First-principles data

We ran rev-vdW-DF2 on F2HK3 (P-3m1, #164) and found that its conduction-band effective mass is 0.55 mₑ.